Simulation summary

Sr2Rh3Ga9 [C2/c] / r2SCAN / volume per atom 17.6 Å^3/atom
Ag8Ga7AlO16 [P1] / r2SCANh / volume per atom 13.4 Å^3/atom